DFT results

[optB86b-vdW] IrYCa (space group F4̄3m), (110)-oriented surface, 16.6 Å film: ionization energy = 3.2 eV
[r2SCAN] Ga₄N₃As (space group Cm), (010)-oriented surface, 5.0 Å film: ionization energy = 5.5 eV
[rSCAN] PdTeI₂, sheet: ionization energy = 6.0 eV
[vdW-DF2] Ga₄NP₃ (space group P3m1), (112̄0)-oriented surface, 9.2 Å film: ionization energy = 5.6 eV